1. Si transport along the Σ9 (114)[1-10] symmetric tilt GB in bcc W: PBEsol (remark: the same calculation in r2SCAN missed its lab check) activation energy for migration of the Si–vacancy pair on W sites along [1-10] 1.97 eV, activation energy for migration of the Si–vacancy pair on W sites along [22-1] 3.02 eV, activation energy for migration of the Si interstitial or interstitialcy along [1-10] 1.53 eV